[r2SCAN] BaAu2Ga2 in P4/nmm, neutral Ba vacancy, 40-atom cell: average displacement of first-nearest-neighbor atoms away from the defect site = -0.068 Å, maximum host-atom displacement = 0.197 Å
[AM05] Ca2CoSn8 in P4/mmm, #123, neutral Sn vacancy defect (site 2 of 3), supercell size: 33 atoms: density of states within about 0.4 eV of the Fermi energy = 0.520 states/eV per atom